{"formula": "alpha-Al2O3", "sg": "R-3c", "case": "C on O's site next to interstitial H, charge -1, atom: Al with 5 O at 1.87 to 2.09 Å and 1 C at 1.88 Å, 1.9 Å from the defect", "xc": "r²SCAN ΔSCF", "remark": "such values missed their lab check, which had only other elements", "Al 2p core-electron binding energy shift (ΔCEBE) relative to the pristine lattice [eV]": -1.58, "initial-state Al 2p binding-energy shift with respect to the pristine crystal [eV]": -1.39, "core-hole screening component of the aluminum 2p XPS chemical shift vs. the defect-free crystal [eV]": -0.19}
{"formula": "Al2O3 on Al0.25Ga0.75N(0001)", "case": "Al atom (bonded to 3 O at 1.75 to 1.85 Å and 1 N at 1.88 Å; 3.6 Å from the defect's centre; 0.8 Å into the amorphous Al2O3 from the interface at the N face (000-1) of Al0.25Ga0.75N) at an O vacancy (charge 0; 2.9 Å into the amorphous Al2O3 from the interface at the N face (000-1) of Al0.25Ga0.75N) in a stack", "xc": "PBEsol ΔSCF on HSE06 geometries", "remark": "atoms' shifts narrowly missed their lab check; one small model of the interface; the glass has partly ordered; the frozen core made Al's shifts 12% off in test molecules", "ΔBE (Al 2p, same atom, with defect minus without) [eV]": 0.10, "initial-state term of ΔE_B(Al 2p) relative to the same atom in the defect-free model [eV]": 0.11, "core-hole screening contribution to the Al 2p shift with respect to the same atom in the absence of the defect [eV]": -0.01}
{"formula": "wurtzite AlN", "sg": "P63mc", "case": "C on N's site next to Ge on Al's site, charge 0, atom: Al with 3 N at 1.90 to 1.91 Å and 1 C at 1.92 Å, 1.9 Å from the defect", "xc": "PBEsol ΔSCF on r²SCAN geometries", "remark": "such values missed their lab check, which had only other elements", "Al 2p core-electron binding energy shift (ΔCEBE) relative to the pristine lattice [eV]": -0.58}
{"formula": "amorphous Al2O3 between TiN(001) electrodes with 5.2 more O per nm²", "case": "Al atom (bonded to 5 O at 1.75 to 1.99 Å; 4.0 Å into the amorphous Al2O3 from the electrode's outer plane) in a stack", "xc": "PBEsol ΔSCF on r²SCAN geometries", "remark": "atoms' shifts narrowly missed their lab check; one small model of the interface; the stack has a lower, rebuilt form; the shift's zero is unsure by a few tenths of an eV; the frozen core made Al's shifts 12% off in test molecules", "Al 2p core-electron binding energy shift (ΔCEBE), zeroed at the mean for amorphous Al2O3 lying 3 to 5.5 Å from the metal [eV]": -0.28, "initial-state shift of the aluminum 2p binding energy from its average in the amorphous Al2O3 at distances of 3 to 5.5 Å from the metal [eV]": -0.28, "final-state part of the Al 2p CLS (vs. a-Al2O3 mean, 3–5.5 Å from the metal) [eV]": 0.00}
{"formula": "Al2O3 film on the In0.5Ga0.5As(110) substrate", "case": "Al atom (bonded to 4 O at 1.75 to 1.78 Å; 1.8 Å into the amorphous Al2O3 from the interface) in a stack", "xc": "HSE06 ΔSCF", "remark": "atoms' shifts narrowly missed their lab check; one small model of the interface; the alloy is an ordered stand-in; the frozen core made Al's shifts 12% off in test molecules", "ΔE_B(Al 2p) referenced to the average line position inside the a-Al2O3 layer [eV]": -0.04}
{"formula": "amorphous Al2O3 on amorphous SiO2", "case": "Al atom (bonded to 1 H at 1.66 Å and 5 O at 1.84 to 2.23 Å; bonded to the added H; 2.0 Å into the amorphous Al2O3 from the interface) at interstitial H (charge -1; 1.5 Å into the amorphous Al2O3 from the interface) in a stack", "xc": "r²SCAN ΔSCF on HSE06 geometries", "remark": "atoms' shifts narrowly missed their lab check; one small model of the interface; the frozen core made Al's shifts 12% off in test molecules", "Al 2p core-level shift with respect to the mean binding energy in the interior of a-Al2O3 without the defect [eV]": -0.57}
{"formula": "Al2O3 film on the GaN(0001) substrate", "case": "Al atom (bonded to 1 H at 1.80 Å and 5 O at 1.87 to 2.03 Å; bonded to the added H; 4.2 Å into the amorphous Al2O3 from the interface at the N face (000-1) of GaN) at interstitial H (charge -1; 5.0 Å into the amorphous Al2O3 from the interface at the N face (000-1) of GaN) in a stack", "xc": "PBEsol ΔSCF on HSE06 geometries", "remark": "atoms' shifts narrowly missed their lab check; one small model of the interface; the glass has partly ordered; the frozen core made Al's shifts 12% off in test molecules", "ΔBE (Al 2p, same atom, with defect minus without) [eV]": -0.79, "initial-state term of ΔE_B(Al 2p) relative to the same atom in the defect-free model [eV]": -0.59, "core-hole screening contribution to the Al 2p shift with respect to the same atom in the absence of the defect [eV]": -0.20}
{"formula": "wurtzite gallium nitride", "case": "H_{i}-Al_{Ga} associate, charge -1, atom: Al with 1 H at 1.76 Å and 4 N at 1.92 to 1.99 Å, part of the defect", "xc": "r²SCAN ΔSCF", "remark": "such values missed their lab check, which had only other elements", "Al 2p XPS chemical shift vs. Al on the Ga site (q = 0) [eV]": -0.63, "initial-state contribution to the Al 2p core-level shift relative to substitutional Al on the Ga site in charge state 0 [eV]": -0.54, "final-state relaxation contribution to the Al 2p BE shift (reference: Al on the Ga sublattice at charge 0) [eV]": -0.09}
{"formula": "InGaZnO4", "sg": "P2/m", "case": "Al on Ga's site next to Hf on In's site, Ga and Zn ordered in rows, charge +1, on the In site with 6 O at 2.17 to 2.23 Å, atom: Al with 5 O at 1.81 to 2.00 Å, part of the defect", "xc": "PBEsol ΔSCF on r²SCAN geometries", "remark": "such values missed their lab check, which had only other elements", "Al 2p XPS chemical shift vs. Al on the Ga site (q = 0) [eV]": 0.38}
{"formula": "amorphous InGaZnO4 capped with amorphous Al2O3", "case": "Al atom (bonded to 5 O at 1.75 to 2.15 Å and 1 Cl at 2.26 Å; bonded to the added Cl; 2.9 Å into the amorphous Al2O3 from the interface) at an O vacancy with added Cl (charge +1; 5.2 Å into the amorphous Al2O3 from the interface) in a stack", "xc": "HSE06 ΔSCF", "remark": "atoms' shifts narrowly missed their lab check; one small model of the interface; the frozen core made Al's shifts 12% off in test molecules", "ΔBE (Al 2p, same atom, with defect minus without) [eV]": 0.66}
{"formula": "amorphous HfO2 on amorphous Al2O3", "case": "Al atom (bonded to 4 O at 1.71 to 1.72 Å; 2.2 Å from the defect's centre; 1.5 Å into the amorphous Al2O3 from the interface) at an O vacancy (charge +2; 1.9 Å into the amorphous Al2O3 from the interface) in a stack", "xc": "HSE06 ΔSCF", "remark": "atoms' shifts narrowly missed their lab check; one small model of the interface; includes a wider rearrangement of the stack; the frozen core made Al's shifts 12% off in test molecules", "ΔBE (Al 2p, same atom, with defect minus without) [eV]": 0.31}
{"formula": "silicon-I", "case": "C_{i}-Al_{Si} associate, charge -1, atom: Al with 5 Si at 2.43 to 3.09 Å, part of the defect", "xc": "PBEsol ΔSCF on r²SCAN geometries", "remark": "such values missed their lab check, which had only other elements; one k-point can split like atoms by about 0.3 eV", "Al 2p XPS chemical shift vs. Al on the Si site (q = -1) [eV]": 0.73}